Computed values

CuCdHgAs2O8 (space group P1) was studied in hybrid DFT (HSE06), where its density equals 5.886 g/cm³, its mean distance to the nearest neighbour equals 1.786 Å, its lattice constant a equals 5.033 Å, its lattice constant b equals 5.780 Å, its lattice constant c equals 7.120 Å and its mean distance from Cd to its 5 nearest neighbours equals 2.281 Å. Mg3Ir2RhAl3 (space group P-62m) was studied in DFT (r2SCAN), where its density equals 7.670 g/cm³, its mean distance to the nearest neighbour equals 2.634 Å, its lattice constant a equals 7.255 Å, its lattice constant c equals 3.045 Å and its mean distance from the Al site to its 12 nearest neighbours equals 2.820 Å. ScRhZn3Cd (space group R3m) was studied in hybrid DFT (HSE06), where its density equals 7.957 g/cm³, its mean distance to the nearest neighbour equals 2.673 Å, its lattice constant a equals 5.064 Å, its lattice constant c equals 12.87 Å, its mean distance from Zn to its 6 nearest neighbours equals 2.553 Å and its mean distance from Cd to its 6 nearest neighbours equals 2.595 Å. Within hybrid DFT (HSE06), MgCd3TeS3 (space group Cm) is found to have a density of 4.501 g/cm³, a mean distance to the nearest neighbour of 2.535 Å, a lattice constant a of 8.516 Å, a lattice constant b of 8.493 Å, a lattice constant c of 7.314 Å and a β of the conventional cell of 125.3 °. Within DFT (r2SCAN), Cd3AlB8 (space group P6/mmm) is found to have a density of 5.959 g/cm³, a mean distance to the nearest neighbour of 2.052 Å, a lattice constant a of 3.089 Å, a lattice constant c of 15.20 Å and a mean distance from the Cd site to its 12 nearest neighbours of 2.696 Å. In2GeBi2 (space group C2/m) was studied in DFT (PBEsol), where its density equals 8.967 g/cm³, its mean distance to the nearest neighbour equals 3.029 Å, its lattice constant a equals 9.274 Å, its lattice constant b equals 5.417 Å, its lattice constant c equals 11.21 Å and its β of the conventional cell equals 108.7 °. MgSnGe2O4 (space group I4mm) was studied in r2SCAN+rVV10, where its density equals 4.870 g/cm³, its mean distance to the nearest neighbour equals 2.014 Å, its lattice constant a equals 5.215 Å, its lattice constant c equals 8.833 Å, its mean distance from Sn to its 4 nearest neighbours equals 2.181 Å and its mean distance from Ge to its 4 nearest neighbours equals 2.068 Å. Within hybrid DFT (HSE06), Ba2In2O5 (space group P21/c) is found to have a density of 4.715 g/cm³, a mean distance to the nearest neighbour of 2.141 Å, a lattice constant a of 9.348 Å, a lattice constant b of 7.226 Å, a lattice constant c of 6.345 Å and a β of the conventional cell of 106.2 °. Within DFT (r2SCAN), Ag2LiGaF6 (space group Fm-3m) is found to have a density of 5.845 g/cm³, a mean distance to the nearest neighbour of 2.065 Å, a lattice constant a of 7.730 Å and a mean distance from the Ag site to its 12 nearest neighbours of 2.733 Å. Within DFT (r2SCAN), ZnSc2In (space group Pmmm) is found to have a density of 5.514 g/cm³, a mean distance to the nearest neighbour of 2.937 Å, a lattice constant a of 3.402 Å, a lattice constant b of 3.420 Å, a lattice constant c of 6.990 Å and a mean distance from the Zn site to its 12 nearest neighbours of 3.065 Å. Within DFT (PBEsol), NaSbSe2 (space group R-3m) is found to have a density of 4.960 g/cm³, a mean distance to the nearest neighbour of 2.906 Å, a lattice constant a of 4.088 Å, a lattice constant c of 21.00 Å and a mean distance from the Na site to its 6 nearest neighbours of 3.008 Å. In the lab, NaSbSe2 (β, NaCl type, high-temperature modification, Fm-3m) shows a density of 4.68 g/cm³ (directly measured, not X-ray density). Within DFT (r2SCAN), MgS (space group Pmmn) is found to have a density of 1.929 g/cm³, a mean distance to the nearest neighbour of 2.435 Å, a lattice constant a of 4.038 Å, a lattice constant b of 12.40 Å, a lattice constant c of 5.811 Å and a mean distance from the S site to its 4 nearest neighbours of 2.447 Å. When MgS (NaCl type, Fm-3m) is measured, the density is 2.66 g/cm³. Ta4CuAg2 (space group Cmmm) was studied in DFT (r2SCAN), where its density equals 14.23 g/cm³, its mean distance to the nearest neighbour equals 2.605 Å, its lattice constant a equals 5.140 Å, its lattice constant b equals 8.822 Å, its lattice constant c equals 5.163 Å and its mean distance from the Ag site to its 12 nearest neighbours equals 2.814 Å. Be2Hg2ZnS5 (space group I-4m2) was studied in DFT (r2SCAN), where its density equals 5.471 g/cm³, its mean distance to the nearest neighbour equals 2.283 Å, its lattice constant a equals 3.729 Å, its lattice constant c equals 28.16 Å and its mean distance from the Be site to its 4 nearest neighbours equals 2.172 Å. FeI4 (space group Cmmm) was studied in rVV10, where its density equals 5.633 g/cm³, its mean distance to the nearest neighbour equals 2.677 Å, its lattice constant a equals 8.895 Å, its lattice constant b equals 9.428 Å, its lattice constant c equals 3.962 Å and its mean distance from the I site to its first shell of neighbours equals 2.685 Å. TlSbS3 (space group Cmc21) was studied in rVV10, where its density equals 5.553 g/cm³, its mean distance to the nearest neighbour equals 2.676 Å, its lattice constant a equals 3.957 Å, its lattice constant b equals 18.77 Å, its lattice constant c equals 6.801 Å and its mean distance from the Tl site to its 5 nearest neighbours equals 2.787 Å. Within DFT (r2SCAN), Sc4GeSe2P (space group P2/m) is found to have a density of 4.531 g/cm³, a mean distance to the nearest neighbour of 2.686 Å, a lattice constant a of 6.651 Å, a lattice constant b of 3.837 Å, a lattice constant c of 6.713 Å and a β of the conventional cell of 109.2 °. ordered Ti3In0.5Ga0.5 (space group P-6m2) was studied in DFT (r2SCAN), where its density equals 5.725 g/cm³, its mean distance to the nearest neighbour equals 2.866 Å, its lattice constant a equals 5.797 Å, its lattice constant c equals 4.701 Å and its mean distance from the Ga site to its 12 nearest neighbours equals 2.882 Å. InGa3P2Sb2 (space group P-4m2) was studied in DFT (r2SCAN), where its density equals 5.095 g/cm³, its mean distance to the nearest neighbour equals 2.520 Å, its lattice constant a equals 4.157 Å, its lattice constant c equals 11.87 Å and its mean distance from the Sb site to its 4 nearest neighbours equals 2.683 Å. Na2PtO2 (space group P-3m1) was studied in DFT (PBEsol), where its density equals 5.615 g/cm³, its mean distance to the nearest neighbour equals 2.266 Å, its lattice constant a equals 3.451 Å, its lattice constant c equals 7.830 Å and its mean distance from the Pt site to its 6 nearest neighbours equals 2.165 Å. Within DFT (r2SCAN), TiZrMo2Si2 (space group I4mm) is found to have a density of 6.551 g/cm³, a mean distance to the nearest neighbour of 2.660 Å, a lattice constant a of 3.727 Å, a lattice constant c of 14.13 Å and a mean distance from the Mo site to its 8 nearest neighbours of 2.649 Å. Within DFT (r2SCAN), HfIn5 (space group Cmmm) is found to have a density of 8.861 g/cm³, a mean distance to the nearest neighbour of 3.086 Å, a lattice constant a of 4.382 Å, a lattice constant b of 14.85 Å, a lattice constant c of 4.333 Å and a mean distance from the In site to its 12 nearest neighbours of 3.240 Å. Rb2Sc2F4BrCl3 (space group I4mm) was studied in DFT (r2SCAN), where its density equals 3.046 g/cm³, its mean distance to the nearest neighbour equals 2.412 Å, its lattice constant a equals 5.731 Å, its lattice constant c equals 17.36 Å, its mean distance from Cl to its nearest neighbour equals 2.497 Å and its mean distance from Br to its nearest neighbour equals 2.644 Å. CdB (space group R-3m) was studied in DFT (r2SCAN), where its density equals 7.446 g/cm³, its mean distance to the nearest neighbour equals 2.256 Å, its lattice constant a equals 3.143 Å, its lattice constant c equals 19.28 Å and its mean distance from the Cd site to its 6 nearest neighbours equals 2.699 Å. Hf2CCd (space group R3m) was studied in DFT (r2SCAN), where its density equals 11.36 g/cm³, its mean distance to the nearest neighbour equals 2.482 Å, its lattice constant a equals 3.276 Å, its lattice constant c equals 22.70 Å and its mean distance from the Cd site to its 13 nearest neighbours equals 3.270 Å. Within DFT (r2SCAN), V2CuGa (space group P4/mmm) is found to have a density of 7.542 g/cm³, a mean distance to the nearest neighbour of 2.531 Å, a lattice constant a of 3.580 Å, a lattice constant c of 4.040 Å and a mean distance from the Ga site to its 12 nearest neighbours of 2.643 Å. Within DFT (r2SCAN), NaSrAs (space group F-43m) is found to have a density of 3.303 g/cm³, a mean distance to the nearest neighbour of 3.117 Å, a lattice constant a of 7.199 Å and a mean distance from the As site to its 8 nearest neighbours of 3.117 Å. Na3ScO3 (space group Pm-3m) was studied in DFT (r2SCAN), where its density equals 3.030 g/cm³, its mean distance to the nearest neighbour equals 2.230 Å, its lattice constant a equals 4.460 Å and its mean distance from the Sc site to its 6 nearest neighbours equals 2.230 Å. TaGeSi (space group C2/c) was studied in DFT (r2SCAN), where its density equals 10.12 g/cm³, its mean distance to the nearest neighbour equals 2.567 Å, its lattice constant a equals 4.860 Å, its lattice constant b equals 8.750 Å, its lattice constant c equals 4.976 Å and its β of the conventional cell equals 119.1 °. Ge (space group Cmcm) was studied in DFT (r2SCAN), where its density equals 5.284 g/cm³, its mean distance to the nearest neighbour equals 2.452 Å and its mean distance from Ge to its 4 nearest neighbours equals 2.457 Å. Experiment gives Ge (diamond, Fd-3m) a density of 5.36 g/cm³ (293 K). LaAuTe2 (space group Pnnm) was studied in hybrid DFT (HSE06), where its density equals 7.013 g/cm³, its mean distance to the nearest neighbour equals 2.765 Å, its lattice constant a equals 7.104 Å, its lattice constant b equals 8.067 Å, its lattice constant c equals 4.884 Å and its mean distance from the Te site to its first shell of neighbours equals 2.608 Å. Within DFT (r2SCAN), Ta2Nb2As5P3 (space group P1) is found to have a density of 8.093 g/cm³, a mean distance to the nearest neighbour of 2.547 Å, a lattice constant a of 4.892 Å, a lattice constant b of 6.737 Å, a lattice constant c of 6.987 Å and a mean distance from As to its 6 nearest neighbours of 2.691 Å.